Neutral V_{In} in RbInP (C2/m, monoclinic) (pure-element reservoirs, 36-atom supercell) was studied in DFT (PBEsol), where its formation energy equals 2.63 eV. Within r2SCAN meta-GGA, a neutral N vacancy (site 1 of 7) in Al8N7P (Cm) (32-atom cell, from the pure elements) is found to have a formation energy of 5.70 eV. Neutral V_{S} (site 1 of 3) in In₂Ga₂S₅Se (C2, monoclinic) (pure-element reservoirs, 30-atom supercell) was studied in optB88-vdW (remark: doubtful: it includes the strain energy of another functional's geometry), where its formation energy equals 1.12 eV. Within AM05, neutral Sbᵢ in Al₅P₃Sb₂ (Imm2, orthorhombic) (pure-element reservoirs, 50-atom supercell) (remark: doubtful: it includes the strain energy of another functional's geometry) is found to have a formation energy of 3.37 eV. Within BEEF-vdW, neutral Oᵢ in MnO₂ (Pnnm, orthorhombic) (24-atom simulation cell, O-rich chemical potentials) (remark: doubtful: it includes the strain energy of another functional's geometry) is found to have a formation energy of 3.89 eV. Within r²SCAN+rVV10, neutral V_{Cl} (site 1 of 3) in MoOCl₃ (C2, monoclinic) (pure-element reservoirs, 30-atom supercell) is found to have a formation energy of 3.16 eV. Within PET-OMAD-S (machine-learned potential), a neutral Ti vacancy (13-fold site) in Ti6Al2P (P-62m) (54-atom cell, from the pure elements) is found to have a formation energy of 2.66 eV. Neutral V_{Au} (next to 2 Au and 6 Sn) in AuCuSn₂ (P-3m1, trigonal) (pure-element reservoirs, 36-atom supercell) was studied in r2SCAN meta-GGA, where its formation energy equals 0.51 eV.